First-principles data

Task: estimate the r2SCAN result for Fe₃PdAs₈ (space group P2/m).
Answer: magnetization M 0.01 μB per atom

Q: What does r2SCAN+U give for Cu2ZnNiO4 (space group P2/c)?
A: The bulk modulus is 171 GPa.

Q: What does r2SCAN give for Zn2Pt2SnO8 (space group Pnnm) (temperature: 300)?
A: The κL along the highest-κ direction at room temperature (r2SCAN, BTE) is 29.10 W/m·K, the isotopically pure average lattice thermal conductivity at room temperature (r2SCAN, BTE) is 16.04 W/m·K, the 4ph scattering rate Γ_4ph normalised by the total rate for heat-carrying modes at room temperature (BTE with r2SCAN force constants) is 9.0 %, the thermal-conductivity-weighted median phonon mean free path at room temperature from r2SCAN BTE calculations is 95.6 nm, the lattice thermal conductivity along the a axis at room temperature from the Boltzmann transport equation with r2SCAN is 7.64 W/m·K and the b-axis κl at room temperature obtained by solving the BTE with the r²SCAN functional is 10.47 W/m·K.

Q: What does HSE06 give for Sr₂MgH₂O₂ (space group I4/mmm)?
A: The calculated Eg^dir is 4.63 eV, the calculated density is 3.76 g/cm³ and the formation energy ΔEcp relative to the most competing phases is 60 meV/atom.

Q: What does a switching path (energies and Berry phases in r2SCAN) give for K2BiTi2NbO9 (space group Pmm2)?
A: The intrinsic coercive field is 10.9 MV/cm.

Task: estimate the r2SCAN result for YFe₃CoSb₁₂ (space group R3̄) (remark: the magnetic order is undecided).
Answer: magnetization M 0.00 μB per atom

Q: What does r2SCAN give for ZnSn4Te5 (space group P3m1)?
A: The electronic dielectric permittivity εel (r2SCAN meta-GGA) is 23.45.

Q: What does perturbation theory (r2SCAN) give for MgHg2S3 (space group Imm2)?
A: The electronic contribution to the dielectric constant as entered in AMSET is 6.5.